[r2SCAN on r2SCAN+rVV10 geometries] clean Ir(111), Br atom (bonded to 3 Ir of the surface) of adsorbed atomic Br, coverage 0.98 per nm²: Bader charge on Br in the ground state = -0.20 e, final-state partial charge on Br from Bader analysis, including the charge of the core hole = 0.10 e, number of electrons gained by the adsorbate on core-hole formation from Bader analysis, which overestimates the charge transfer = 0.70
[r2SCAN on r2SCAN+rVV10 geometries] clean NiAl(110) slab, Br atom (bonded to Ti, and to Al of the surface; one of 4 alike) of intact adsorbed TiBr4, coverage 1.08 per nm²: Bader charge on Br in the ground state = -0.66 e, final-state partial charge on Br from Bader analysis, including the charge of the core hole = -0.06 e, number of electrons gained by the adsorbate on core-hole formation from Bader analysis, which overestimates the charge transfer = 0.58